We ran PBEsol on the (001) face of MnFe<sub>6</sub> (#12) (14.4 Å film) (remark: doubtful) and found that its density of states within about 0.2 eV of the Fermi level is 1.869 states/eV per atom.

When a (110) film of CoFe (about 8 Å thick) is calculated with LDA, the density of states within about 0.2 eV of the Fermi level is 0.831 states/eV per atom, the spin polarisation near the Fermi level is -62.11 % and the largest spin moment on one atom is 2.763 μB.

When the (010) face of TiMo<sub>2</sub> (#69) (11.4 Å film) is calculated with LDA, the density of states within about 0.2 eV of the Fermi level is 1.082 states/eV per atom.

We ran PBEsol on the (0001) face of Nb<sub>2</sub>WMo<sub>2</sub> (#166) (13.8 Å film) and found that its density of states within about 0.2 eV of the Fermi level is 0.780 states/eV per atom.